Computed values

a mean-field microkinetic model on r2SCAN+rVV10//rev-vdW-DF2 (worse than guessing on published processes) predicts that thermal ALD of Ru on Ru(0001) from Ru(Me-amd)2(CO)2, then AlH3(N(CH3)3) (doses: 10 Pa for 2 s then 100 Pa for 10 s, with 5 s purges, Me-amd: N,N'-dimethylacetamidinate) (remark: this model missed its lab check; the model has no sink for the precursor's carbon, so any that stays limits growth; no growth of Ru, with solid AlN favoured; that may be false, as this functional puts deposition too far uphill) has a net growth per cycle of ruthenium at a deposition temperature of 100 °C of 0.00 atoms/nm².
a mean-field microkinetic model on r2SCAN+rVV10//rev-vdW-DF2 (worse than guessing on published processes) gives thermal ALD of RuSi on Ru/Si-terminated CsCl-type RuSi(110) from Ru(acac)2(CO)2, then SiH4, then H2 (doses: 10 Pa for 2 s then 100 Pa for 10 s then 100 Pa for 10 s, with 5 s purges, acac: acetylacetonate) (remark: this model missed its lab check; the model has no sink for the precursor's carbon, so any that stays limits growth; saturation is unsure, as dense layers rebuild the surface; no growth of RuSi, with solid SiO2 favoured; that may be false, as this functional puts deposition too far uphill) a net growth per cycle of ruthenium at a deposition temperature of 200 °C of 0.00 atoms/nm² and a net growth per cycle of silicon at a deposition temperature of 200 °C of 0.0052 atoms/nm².